DFT results

antiperovskite Y3InC, geometry optimized at the r²SCAN level by PBEsol + Boltzmann transport with a constant mean free path (remark: the same calculation in r2SCAN missed its lab check; its Fermi surface is small, so slight doping could change this greatly) -> apparent carrier density 1/(e·abs(⟨RH⟩)) at 295 K 0.0448 ×10²² cm⁻³, Hall mobility per nm of mean free path at 295 K 4.79 cm²/(V s)
body-centered cubic rubidium, geometry optimized at the r²SCAN level by HSE06 + Boltzmann transport with a constant mean free path (remark: the same calculation in r2SCAN missed its lab check) -> apparent carrier density 1/(e·abs(⟨RH⟩)) at 295 K 1.05 ×10²² cm⁻³, Hall mobility per nm of mean free path at 295 K 2.24 cm²/(V s)
C15 Al2Ca (Fd-3m), r2SCAN structure by r2SCAN + Boltzmann transport with a constant mean free path (remark: this method missed its lab check) -> apparent carrier density 1/(e·abs(⟨RH⟩)) at 295 K 1.96 ×10²² cm⁻³, Hall mobility per nm of mean free path at 295 K 2.72 cm²/(V s)
hexagonal SrHg2 (P6/mmm), geometry optimized at the r²SCAN level by HSE06 + Boltzmann transport with a constant mean free path (remark: the same calculation in r2SCAN missed its lab check; the lattice has imaginary phonons at 295 K in one or more functionals) -> apparent carrier density 1/(e·abs(⟨RH⟩)) at 295 K 2.36 ×10²² cm⁻³, Hall mobility per nm of mean free path at 295 K 1.58 cm²/(V s)
orthorhombic Nb3B3C (Cmcm), DFT-r2SCAN optimised structure, c0 < a0 < b0 by PBEsol + Boltzmann transport with a constant mean free path (remark: the same calculation in r2SCAN missed its lab check; so anisotropic that a polycrystal's value can lie far from the mean) -> apparent carrier density 1/(e·abs(⟨RH⟩)) at 295 K 1.89 ×10²² cm⁻³, Hall mobility per nm of mean free path at 295 K 1.99 cm²/(V s)
cubic AgAuCd2 (Fm-3m), geometry optimized at the r²SCAN level by PBEsol + Boltzmann transport with a constant mean free path (remark: the same calculation in r2SCAN missed its lab check; the lattice has imaginary phonons at 295 K in one or more functionals) -> apparent carrier density 1/(e·abs(⟨RH⟩)) at 295 K 11.4 ×10²² cm⁻³, Hall mobility per nm of mean free path at 295 K 0.571 cm²/(V s)
cubic SrPd3O4 (Pm-3n), geometry optimized at the r²SCAN level by LAK + Boltzmann transport with a constant mean free path (remark: the same calculation in r2SCAN missed its lab check; it has a gap, or nearly one, in some functional, so may be no metal) -> apparent carrier density 1/(e·abs(⟨RH⟩)) at 295 K 0.270 ×10²² cm⁻³, Hall mobility per nm of mean free path at 295 K 1.73 cm²/(V s)
orthorhombic Pd2In (Pnma), after r2SCAN structural relaxation, unit cell with b < a < c by LAK + Boltzmann transport with a constant mean free path (remark: the same calculation in r2SCAN missed its lab check; the mean Hall coefficient's sign depends on the scattering that is assumed; so anisotropic that a polycrystal's value can lie far from the mean) -> apparent carrier density 1/(e·abs(⟨RH⟩)) at 295 K 13.7 ×10²² cm⁻³, Hall mobility per nm of mean free path at 295 K 0.361 cm²/(V s)
η-MgZn2 (P63/mmc), geometry optimized at the r²SCAN level by HSE06 + Boltzmann transport with a constant mean free path (remark: the same calculation in r2SCAN missed its lab check) -> apparent carrier density 1/(e·abs(⟨RH⟩)) at 295 K 1.93 ×10²² cm⁻³, Hall mobility per nm of mean free path at 295 K 1.99 cm²/(V s)
hexagonal TiReSi (P-62m), geometry optimized at the r²SCAN level by r2SCAN + Boltzmann transport with a constant mean free path (remark: this method missed its lab check; so anisotropic that a polycrystal's value can lie far from the mean) -> apparent carrier density 1/(e·abs(⟨RH⟩)) at 295 K 0.377 ×10²² cm⁻³, Hall mobility per nm of mean free path at 295 K 4.63 cm²/(V s)
orthorhombic RbHg2 (Imma), r2SCAN-optimized geometry with lattice parameters a < b < c by r2SCAN + Boltzmann transport with a constant mean free path (remark: this method missed its lab check; the bands' parts of the mean Hall coefficient nearly cancel, so unequal scattering could change even its sign) -> apparent carrier density 1/(e·abs(⟨RH⟩)) at 295 K 2.09 ×10²² cm⁻³, Hall mobility per nm of mean free path at 295 K 1.36 cm²/(V s)
orthorhombic La3Pd5Si (Imma), structure optimized with r2SCAN, axes chosen so that b > c > a by r2SCAN + Boltzmann transport with a constant mean free path (remark: this method missed its lab check) -> apparent carrier density 1/(e·abs(⟨RH⟩)) at 295 K 1.23 ×10²² cm⁻³, Hall mobility per nm of mean free path at 295 K 1.65 cm²/(V s)
ZrCuSn (Pnma), r2SCAN structure, axes b < a < c by LAK + Boltzmann transport with a constant mean free path (remark: the same calculation in r2SCAN missed its lab check; so anisotropic that a polycrystal's value can lie far from the mean) -> apparent carrier density 1/(e·abs(⟨RH⟩)) at 295 K 1.10 ×10²² cm⁻³, Hall mobility per nm of mean free path at 295 K 2.63 cm²/(V s)
hexagonal La7Rh3 (P63mc), geometry optimized at the r²SCAN level by LAK + Boltzmann transport with a constant mean free path (remark: the same calculation in r2SCAN missed its lab check) -> apparent carrier density 1/(e·abs(⟨RH⟩)) at 295 K 5.60 ×10²² cm⁻³, Hall mobility per nm of mean free path at 295 K 0.390 cm²/(V s)
cubic La3TlC (Pm-3m), geometry optimized at the r²SCAN level by r2SCAN + Boltzmann transport with a constant mean free path (remark: this method missed its lab check; the bands' parts of the mean Hall coefficient nearly cancel, so unequal scattering could change even its sign) -> apparent carrier density 1/(e·abs(⟨RH⟩)) at 295 K 0.906 ×10²² cm⁻³, Hall mobility per nm of mean free path at 295 K 1.99 cm²/(V s)
hexagonal BaGe3 (P63/mmc), geometry optimized at the r²SCAN level by r2SCAN + SOC + Boltzmann transport with a constant mean free path (remark: the same calculation in r2SCAN missed its lab check; so anisotropic that a polycrystal's value can lie far from the mean) -> apparent carrier density 1/(e·abs(⟨RH⟩)) at 295 K 0.590 ×10²² cm⁻³, Hall mobility per nm of mean free path at 295 K 5.95 cm²/(V s)
hexagonal LaRh3Si2 (P6/mmm), geometry optimized at the r²SCAN level by r2SCAN + SOC + Boltzmann transport with a constant mean free path (remark: the same calculation in r2SCAN missed its lab check; so anisotropic that a polycrystal's value can lie far from the mean) -> apparent carrier density 1/(e·abs(⟨RH⟩)) at 295 K 4.01 ×10²² cm⁻³, Hall mobility per nm of mean free path at 295 K 0.874 cm²/(V s)
Ta5Ge3B (P63/mcm), r2SCAN structure by r2SCAN + Boltzmann transport with a constant mean free path (remark: this method missed its lab check; the bands' parts of the mean Hall coefficient nearly cancel, so unequal scattering could change even its sign) -> apparent carrier density 1/(e·abs(⟨RH⟩)) at 295 K 9.28 ×10²² cm⁻³, Hall mobility per nm of mean free path at 295 K 0.416 cm²/(V s)
orthorhombic SrZnSb2 (Pnma), relaxed using the r2SCAN functional, b the shortest axis and a the longest by r2SCAN + Boltzmann transport with a constant mean free path (remark: this method missed its lab check; without dispersion, so weakly bound layers or chains may lie too far apart; its Fermi surface is small, so slight doping could change this greatly) -> apparent carrier density 1/(e·abs(⟨RH⟩)) at 295 K 0.0212 ×10²² cm⁻³, Hall mobility per nm of mean free path at 295 K 7.58 cm²/(V s)
cubic Li3Tl (Fm-3m), geometry optimized at the r²SCAN level by r2SCAN + SOC + Boltzmann transport with a constant mean free path (remark: the same calculation in r2SCAN missed its lab check) -> apparent carrier density 1/(e·abs(⟨RH⟩)) at 295 K 9.97 ×10²² cm⁻³, Hall mobility per nm of mean free path at 295 K 0.566 cm²/(V s)
orthorhombic Y4C5 (Pbam), DFT-r2SCAN optimised structure, c0 < a0 < b0 by HSE06 + Boltzmann transport with a constant mean free path (remark: the same calculation in r2SCAN missed its lab check) -> apparent carrier density 1/(e·abs(⟨RH⟩)) at 295 K 3.67 ×10²² cm⁻³, Hall mobility per nm of mean free path at 295 K 0.787 cm²/(V s)
Heusler Cu2ZrAl (Fm-3m), geometry optimized at the r²SCAN level by LAK + Boltzmann transport with a constant mean free path (remark: the same calculation in r2SCAN missed its lab check) -> apparent carrier density 1/(e·abs(⟨RH⟩)) at 295 K 3.19 ×10²² cm⁻³, Hall mobility per nm of mean free path at 295 K 1.57 cm²/(V s)
tetragonal YNiB4 (I4/mmm), geometry optimized at the r²SCAN level by r2SCAN + Boltzmann transport with a constant mean free path (remark: this method missed its lab check) -> apparent carrier density 1/(e·abs(⟨RH⟩)) at 295 K 1.45 ×10²² cm⁻³, Hall mobility per nm of mean free path at 295 K 1.92 cm²/(V s)
ZrPt (Cmcm), r2SCAN structure, axes a < c < b by r2SCAN + Boltzmann transport with a constant mean free path (remark: this method missed its lab check; the lattice has imaginary phonons at 295 K in one or more functionals) -> apparent carrier density 1/(e·abs(⟨RH⟩)) at 295 K 2.41 ×10²² cm⁻³, Hall mobility per nm of mean free path at 295 K 1.44 cm²/(V s)
orthorhombic TaRh2 (Pnma), after r2SCAN structural relaxation, unit cell with b < a < c by r2SCAN + Boltzmann transport with a constant mean free path (remark: this method missed its lab check) -> apparent carrier density 1/(e·abs(⟨RH⟩)) at 295 K 0.840 ×10²² cm⁻³, Hall mobility per nm of mean free path at 295 K 3.16 cm²/(V s)
hexagonal NbAu2 (P6/mmm), geometry optimized at the r²SCAN level by HSE06 + Boltzmann transport with a constant mean free path (remark: the same calculation in r2SCAN missed its lab check; the lattice has imaginary phonons at 295 K in one or more functionals; so anisotropic that a polycrystal's value can lie far from the mean) -> apparent carrier density 1/(e·abs(⟨RH⟩)) at 295 K 0.885 ×10²² cm⁻³, Hall mobility per nm of mean free path at 295 K 3.80 cm²/(V s)
CsCl-type LiPd (Pm-3m), r2SCAN structure by LAK + Boltzmann transport with a constant mean free path (remark: the same calculation in r2SCAN missed its lab check) -> apparent carrier density 1/(e·abs(⟨RH⟩)) at 295 K 3.99 ×10²² cm⁻³, Hall mobility per nm of mean free path at 295 K 1.45 cm²/(V s)
L12 ZrRh3, geometry optimized at the r²SCAN level by LAK + Boltzmann transport with a constant mean free path (remark: the same calculation in r2SCAN missed its lab check) -> apparent carrier density 1/(e·abs(⟨RH⟩)) at 295 K 5.81 ×10²² cm⁻³, Hall mobility per nm of mean free path at 295 K 1.45 cm²/(V s)
Hf5Pd9P7 (Amm2), r2SCAN structure, axes a < c < b by LAK + Boltzmann transport with a constant mean free path (remark: the same calculation in r2SCAN missed its lab check; so anisotropic that a polycrystal's value can lie far from the mean) -> apparent carrier density 1/(e·abs(⟨RH⟩)) at 295 K 1.07 ×10²² cm⁻³, Hall mobility per nm of mean free path at 295 K 1.09 cm²/(V s)
LiPdGa2 (Fm-3m), r2SCAN structure by HSE06 + Boltzmann transport with a constant mean free path (remark: the same calculation in r2SCAN missed its lab check) -> apparent carrier density 1/(e·abs(⟨RH⟩)) at 295 K 3.69 ×10²² cm⁻³, Hall mobility per nm of mean free path at 295 K 1.46 cm²/(V s)
hexagonal LiAuSn (P63/mmc), geometry optimized at the r²SCAN level by LAK + Boltzmann transport with a constant mean free path (remark: the same calculation in r2SCAN missed its lab check) -> apparent carrier density 1/(e·abs(⟨RH⟩)) at 295 K 3.15 ×10²² cm⁻³, Hall mobility per nm of mean free path at 295 K 1.47 cm²/(V s)
L12 LuPt3 (Pm-3m), geometry optimized at the r²SCAN level by HSE06 + Boltzmann transport with a constant mean free path (remark: the same calculation in r2SCAN missed its lab check) -> apparent carrier density 1/(e·abs(⟨RH⟩)) at 295 K 2.00 ×10²² cm⁻³, Hall mobility per nm of mean free path at 295 K 2.81 cm²/(V s)